Computed values

Sn7Ge9 (space group P1), neutral Sn-on-Ge antisite (site 8 of 9), 32-atom cell, Sn-rich | r2SCAN+rVV10 (remark: doubtful: it includes the strain energy of another functional's geometry) | formation energy E_f -0.05 eV
CeMo2CSi2 (space group P4/mmm), neutral Si monovacancy (V_Si), 24-site supercell, all Δμ = 0 relative to the elemental phases | GAM | formation energy E_f 3.13 eV
NbNi2Al (space group P63/mmc), neutral Ni-on-Nb antisite defect (Ni_Nb), 32-site supercell, all Δμ = 0 relative to the elemental phases | DFT (PBEsol) | formation energy E_f 1.73 eV
Y2Au3AgGa4 (space group P-4m2), neutral Au monovacancy (V_Au) (5-fold site), 30-site supercell, all Δμ = 0 relative to the elemental phases | r2SCAN meta-GGA | formation energy E_f 1.36 eV
Rb2Ti6O13 (space group C2/m), neutral O vacancy (site 6 of 7), 42-atom cell, from the pure elements | DFT-LDA (remark: doubtful: it includes the strain energy of another functional's geometry) | formation energy E_f 5.88 eV
AsSeCl (space group C2/m), neutral Se monovacancy (V_Se), 36-site supercell, all Δμ = 0 relative to the elemental phases | optB88-vdW (remark: doubtful: it includes the strain energy of another functional's geometry) | formation energy E_f 1.33 eV
Pt3Ni5 (space group Cmmm), neutral O interstitial, 32-atom cell, Pt-rich | DFT (PBEsol) | formation energy E_f 0.65 eV
Zn2SSe (space group Cm), neutral Se vacancy (site 2 of 4), 32-atom cell, from the pure elements | DFT (PBEsol) (remark: doubtful: it relaxed to a cell whose proportions differ from the given one's by over 8%) | formation energy E_f 3.49 eV